DFT results

Formula; Symmetry; Case; Theory; Remark; Density of states within about 0.4 eV of the Fermi energy [states/eV per atom]
Ge3 N1 Ti5; P6_3/mcm, No. 193; -; r²SCAN; -; 0.547
B2 Ta3; P4/mbm, No. 127; gallium at the boron position, Ga doping level: 12.5%; LDA; doubtful: the average over energy may be far from the value at the Fermi level itself, and can even change the other way; 0.306